Calculations on the reaction AlH3(N(CH3)3)* → AlH3* + N(CH3)3* on Rh(111) precovered with 2.5 Me-amd per nm² (1.57 nm² cell, Me-amd: N,N'-dimethylacetamidinate) with harmonic transition-state theory on optB88-vdW//rev-vdW-DF2 (remark: the same calculation in rev-vdW-DF2 missed its lab check on clean surfaces' barriers; no saddle, and the path may rise further; may be too fast, as any rise to the separated fragments isn't counted) yield a log10 of the reactive sticking coefficient at 300 °C, neglecting site blocking by the layer of 0.0.